Simulation summary

crystal & symmetry & system & functional & remark & result & observed \\
\hline
Ni6Ga2B & Fm-3m & - & r2SCAN meta-GGA & - & main component V$_{zz}$ of the EFG tensor at Ni -0.84 ×10²¹ V/m²; quadrupole asymmetry parameter for nickel 0.00; absolute value of eQV_zz/h at the nickel nucleus 3.31 MHz; Ni NQR frequency ν$_{NQR}$ (highest line) 1.65 MHz; main component V$_{zz}$ of the EFG tensor at Ga 0.00 ×10²¹ V/m²; main component V$_{zz}$ of the EFG tensor at B 0.00 ×10²¹ V/m² & - \\
Ti8Ga4CN3 & P-3m1 & - & r2SCAN meta-GGA & - & CIELAB lightness L* 79; CIELAB a* (+ red, − green) -5; CIELAB yellow-blue coordinate b* 4; C*$_{ab}$ 7 & - \\
YAgHfS$_{4}$ & Imma & - & r2SCAN meta-GGA & - & cell volume per atom 23.4 Å3/atom & - \\
pseudowollastonite-type strontium metasilicate & - & - & GW (G0W0 from r2SCAN) & - & calculated band-gap energy 7.85 eV & - \\
calcium samarium oxyborate (Ca$_{4}$SmO(BO$_{3}$)$_{3}$) & Cm & - & r2SCAN shifted to the HSE06 gap & 4f levels left out & E$_{onset}$ (direct absorption, α = 1/μm) 6.87 eV; calculated blueshift of the absorption onset from the bandgap 0.71 eV; E$_{onset}$ (direct absorption, α = 10/μm) 7.42 eV; 589 nm absorption coefficient due to k-conserving transitions 0.00 per μm; ideal solar cell efficiency for a 0.5 μm thick absorber with direct absorption only 0.0 % & - \\
FeRh$_{2}$Pt & P4/mmm & - & r2SCAN meta-GGA & - & cell volume per atom 13.9 Å3/atom & - \\
Ni$_{6}$Ge$_{2}$H & Fm-3m & - & r2SCAN meta-GGA & - & R(450 nm) 55 %; R(550 nm) 64 %; R(633 nm) 71 %; R(650 nm) 71 % & - \\
strontium gallate (SrGa$_{2}$O$_{4}$) & P2$_{1}$ & - & HSE06 hybrid DFT & - & calculated smallest direct gap 4.81 eV; calculated E$_{gap}$ with SO coupling 4.81 eV & SrGa2O4 (phase not stated): optical gap = 4.7 eV (optical absorption) \\
CrSbF$_{4}$ & Pmn2$_{1}$ & 121Sb Mössbauer spectrum & r2SCAN meta-GGA & - & Sb IS vs. InSb -5.54 mm/s; antimony nuclear quadrupole coupling e²Qq 35.59 mm/s; main component V$_{zz}$ of the EFG tensor at Sb -81.2 ×10²¹ V/m²; quadrupole asymmetry parameter for antimony 0.35 & - \\
CeK$_2$Cs$_3$F$_9$ & P$\bar{3}$m1 & - & r2SCAN meta-GGA & - & mean atoms-in-molecules (AIM) basin volume for Cs 38.4 Å^3; mean atoms-in-molecules (AIM) basin volume for K 18.4 Å^3; mean atoms-in-molecules (AIM) basin volume for Ce 15.7 Å^3; mean atoms-in-molecules (AIM) basin volume for F 18.5 Å^3 & - \\
UBr2F2 & C2/m & - & r2SCAN+rVV10 & - & d$_{NN}$(U–F) 2.26 angstrom; d$_{NN}$(U–Br) 2.66 angstrom & - \\
Cs$_{5}$Ti$_{2}$S$_{6}$ & C2/c & - & r2SCAN+rVV10 & - & μ_0M_s 0.024 T & - \\